DFT results

Within DFT (r2SCAN), PPtSc [F-43m, No. 216] is found to have a ΔEf of -1.2 eV atom⁻¹.
Within DFT (PBEsol), InMgPdRu [F-43m, No. 216] (-2.4% (111) biaxial strain, out-of-plane dimension fixed) is found to have a lowest zone-centre optic mode frequency (negative when imaginary) of 168.6 cm^-1.
Within DFT (PBEsol), O6PbSnTi2 [Amm2, No. 38] (under biaxial strain of +1.2% in the (001) plane) (remark: doubtful) is found to have an εs of 48.
Within MACE-MPA-0 (machine-learned potential), AlB2-type B2Zr (under biaxial strain of +0.5% in the (10-10) plane) is found to have a lowest zone-centre optic mode frequency (negative when imaginary) of 399.5 cm^-1.
NH4At [Imm2] was studied in PBEsol0, where its calculated Eg equals 4.4 eV.
Within HSE03, MnP-type PdSi [Pnma] (-3.6% biaxial strain in the (100) plane) (remark: without LO-TO splitting) is found to have an ω_max(Γ) of 404 cm^-1.
Within SOGGA11, Al2As2InSb [Pm, No. 6] is found to have a ΔEf of -0.3 eV atom⁻¹.
Within DFT-LDA, NbMoTe4 [P-6m2] is found to have a volume of 24 Å³/atom.